ZrB (No. 62)
functional: DFT (r2SCAN)
plasma frequency ωp: 4.40 eV
r.m.s. Fermi speed: 4.14 ×10⁵ m/s
interconnect figure of merit ρλ: 11.4 ×10⁻¹⁶ Ω m²
plasma frequency along the direction where it is lowest: 3.41 eV
largest principal plasma frequency: 5.67 eV
resistivity scaling figure of merit ρλ for the best axis: 7.31 ×10⁻¹⁶ Ω m²

Ac2Fe2Si2C (No. 12)
functional: DFT (r2SCAN)
plasma frequency ωp: 0.93 eV
r.m.s. Fermi speed: 2.25 ×10⁵ m/s
interconnect figure of merit ρλ: 140 ×10⁻¹⁶ Ω m²
plasma frequency along the direction where it is lowest: 0.78 eV
largest principal plasma frequency: 1.03 eV
resistivity scaling figure of merit ρλ for the best axis: 113 ×10⁻¹⁶ Ω m²

NbPt2Cu (No. 59)
functional: DFT (r2SCAN)
plasma frequency ωp: 3.96 eV
r.m.s. Fermi speed: 4.58 ×10⁵ m/s
interconnect figure of merit ρλ: 15.2 ×10⁻¹⁶ Ω m²
plasma frequency along the direction where it is lowest: 3.77 eV
largest principal plasma frequency: 4.23 eV
resistivity scaling figure of merit ρλ for the best axis: 14.4 ×10⁻¹⁶ Ω m²

MnAu6Zn12 (No. 148)
functional: DFT (r2SCAN)
plasma frequency ωp: 5.00 eV
r.m.s. Fermi speed: 7.80 ×10⁵ m/s
interconnect figure of merit ρλ: 16.6 ×10⁻¹⁶ Ω m²
plasma frequency along the direction where it is lowest: 4.93 eV
largest principal plasma frequency: 5.15 eV
resistivity scaling figure of merit ρλ for the best axis: 15.6 ×10⁻¹⁶ Ω m²